Computed values

Formula & Symmetry & Functional & Result \\
\hline
AlSiCN & Pmn21 & DFT-HSE06 & theoretical band gap 2.3 eV \\
C14 Al2Zr & P63/mmc & OFR2 & magnetisation 0.00 T; size of the spin polarisation at Fermi level 0.00 % \\
AlInRh2 (001) surface & P4/mmm & DFT-r2SCAN & work function 3.9 eV \\
HgTiO3 & R-3c & DFT-r2SCAN & density 8.62 g/cm³; energy above competing phases 73 meV/atom; cohesive energy 4.82 eV/atom \\
Zn3Ge7P6 & P-42m & DFT-r2SCAN & density 4.48 g/cm³; energy above competing phases 20 meV/atom; cohesive energy 3.44 eV/atom \\
Cu2Pt19Ir3Si12 & P-42m & DFT-r2SCAN & density 14.45 g/cm³ \\
La4Rh3 & I-43d & r²SCAN+rVV10 & magnetic moment 0.0 μB per atom \\
HAsO3 & P-1 & DFT-HSE06 & theoretical band gap 4.9 eV \\
AlGa4Be3Si3BN12 & Pc & DFT-HSE06 & formation energy -1.0 eV per atom \\
Al4FeMn & P4/mmm & DFT-r2SCAN & largest atomic moment 2.89 μB; magnetisation 0.00 T; size of the spin polarisation at Fermi level 0.00 %; lead of parallel spins over the best other order -14 meV per magnetic atom \\
Y5Cu2O6H2Se2S2 & R-3m & r²SCAN+D4 & bulk modulus 78 GPa \\
Ta4Mg5O15 & P1 & DFT-r2SCAN & formation energy -3.1 eV per atom \\
LaSi & Cmcm & DFT-PBEsol & magnetic moment 0.0 μB per atom \\
Ba4As2Te & I-42d & r²SCAN+rVV10 & bulk modulus 33 GPa \\
NbTaHf2C4 (110) surface & Imma & DFT-r2SCAN & surface energy 1.8 J/m² \\
Cs2SiAsP & C2/m & DFT-HSE06 & theoretical band gap 1.9 eV \\